Simulation summary

At the r2SCAN+rVV10 level, layered hexagonal (held flat) GaN with Ca on 8.33% of the cation sites and Zr on 8.33% of the cation sites (clamped to the wurtzite phase's (0001) plane at +2% biaxial strain, one quasi-random Ga40Ca4Zr4N48 cell) shows an effective coordination number of N of 3.2 and a mean bond length of N of 1.932 Å.
According to r2SCAN+rVV10, rock salt AlN with Be on 8.33% of the cation sites and Zr on 8.33% of the cation sites (stress-free, one quasi-random Al40Be4Zr4N48 cell) has an effective coordination number of N of 5.5 and a mean bond length of N of 2.019 Å.
According to r2SCAN+rVV10, rock-salt GaN co-doped with 4.17 at.% Li and 8.33 at.% Hf (cation basis) (stress-free, one quasi-random Ga42Hf4Li2N48 cell) has an effective coordination number of N of 5.8 and a mean bond length of N of 2.118 Å.
At the r2SCAN+rVV10 level, Sr-Ge codoped zincblende AlN with 25% and 25% of the cations replaced, respectively (stress-free, one quasi-random Al24Sr12Ge12N48 cell) shows an effective coordination number of N of 3.0 and a mean bond length of N of 1.906 Å.